Q: What does r²SCAN give for tetragonal Mg2Mn2Ti in I4/mmm (remark: doubtful)?
A: The magnetic moment per atom is 1.11 μB per atom.

Task: estimate the r²SCAN result for InGa4N5 in I-4m2.
Answer: volume 12.1 Å3/atom

Q: What does r²SCAN give for orthorhombic Cd3HgTe4 in Pmm2?
A: The volume is 35.3 Å3/atom.

Task: estimate the SevenNet-l3i5 (machine-learned potential) result for Hf2Ta3Rh in R-3m.
Answer: C44 25.72 GPa, Poisson's ratio (Hill) 0.408, polycrystalline longitudinal sound velocity 3.725 km s⁻¹, polycrystalline transverse sound velocity 1.468 km s⁻¹ and Debye temperature (elastic) 185.4 K

Task: estimate the PBEsol result for trigonal YAu2AgGa2 in P-3m1.
Answer: C33 109.2 GPa, C44 31.40 GPa, polarization-averaged intraband plasma energy 5.900 eV, Drude ħω_p (ab-plane component) 5.920 eV, unscreened plasma frequency along c 5.862 eV and ρ0λ averaged over transport directions 11.10 10⁻¹⁶ Ω m²

As measured, SrTiO3 (Pm-3m) has a formation enthalpy of -1672.4 kJ/mol, or -3.4666 eV/atom (298 K).
Task: estimate the r²SCAN result for rhombohedral SrTiO3 in R3c.
Answer: heat of formation -3.46 eV/atom

Q: What does PET-MAD-S 1.6 (machine-learned potential) give for tetragonal MgLaIrGe2 in I-4m2 (remark: without LO-TO splitting)?
A: The highest optical phonon frequency at Γ is 299 cm-1.

Q: What does PBEsol give for BaPdPt2O6 in Cmmm?
A: The heat of formation is -1.00 eV/atom.

Task: estimate the r²SCAN result for Ca2AuP in R3m.
Answer: minimum optical phonon frequency ω_min at the Γ point (imaginary modes negative) 70.60 cm-1, phonon thermal conductivity κph in the plane normal to c at room temperature 1.800 W/(m·K) and mean phonon thermal conductivity κph at room temperature, excluding phonon-isotope scattering 1.693 W/(m·K)

Q: What does r²SCAN+D3(BJ) give for trigonal ScAgTe2 in P-3m1?
A: The volume is 25.9 Å3/atom.

Task: estimate the LAK result for tetragonal Rb2CaCl2I2 in I4/mmm.
Answer: volume 38.1 Å3/atom

Q: What does r²SCAN+D3(BJ) give for BeS in P-3m1 (-2% biaxial strain in the (0001) plane)?
A: The minimum optical phonon frequency ω_min at the Γ point (imaginary modes negative) is 174.2 cm-1.

Task: estimate the SevenNet-0 (machine-learned potential) result for rhombohedral Sr3In4O9 in R3 (remark: without LO-TO splitting).
Answer: highest optical phonon frequency at Γ 596 cm-1

Task: estimate the r²SCAN result for tetragonal TaNbCo6Al4 in I4/mmm (-1.5% biaxial strain in the (001) plane) (remark: without LO-TO splitting).
Answer: highest optical phonon frequency at Γ 429 cm-1

Q: What does PBEsol give for monoclinic Ti2TaNbC4 in P2/m?
A: The N(E) within ~0.2 eV of EF is 0.301 states/eV per atom, the isotropic shear modulus μ (Hill approximation) is 215.1 GPa, the VRH-averaged elastic modulus E is 520.1 GPa, the Poisson's ratio (Hill) is 0.209, the polycrystalline longitudinal sound velocity is 8.397 km s⁻¹ and the polycrystalline transverse sound velocity is 5.094 km s⁻¹.

Task: estimate the HSEsol result for TiNbMoSi5 in P4/mmm.
Answer: N(E) within ~0.2 eV of EF 0.503 states/eV per atom

Q: What does B1WC give for marcasite FeS2 (at 4 GPa)?
A: The calculated minimum direct energy gap is 2.812 eV.

Task: estimate the MS1 result for tetragonal BeAg2GeS4 in I-42m.
Answer: volume 19.9 Å3/atom

Task: estimate the HSE06 result for trigonal LaCu2InO4 in P-3m1 (+3% biaxial strain in the (0001) plane, other dimensions held).
Answer: average distance from each atom to its closest neighbor 1.970 Å, minimum first-shell coordination distance d_min of Cu 1.832 Å and maximum distance from Cu to its first-shell neighbors 1.841 Å

Q: What does SG4 give for sphalerite ZnTe (-2.4% uniaxial strain along [110])?
A: The energy difference ΔE with respect to the unstrained lattice is 3.460 meV atom⁻¹ and the uniaxial stress σ (positive in tension) is -1.613 GPa.

Q: What does WC give for tetragonal Ca2ZnWO6 in I4/m?
A: The harmonic average of the effective mass of holes over crystal directions is 0.732 m_e.

Q: What does vdW-DF3-opt1 give for tetragonal SrNbNO2 in I4cm?
A: The volume is 13.1 Å3/atom.

Q: What does PBEsol give for ZrMo2Si6 in C222?
A: The B0 is 187 GPa.

Task: estimate the PBEsol result for orthorhombic AlBNP in Pmm2 (-1% biaxial strain in the (010) plane).
Answer: N(E) within ~0.2 eV of EF 0.169 states/eV per atom, avg. Fermi velocity vF 8.441 10⁵ m/s, energy difference ΔE with respect to the unstrained lattice 1.139 meV atom⁻¹ and mean in-plane stress (negative in compression) -1.572 GPa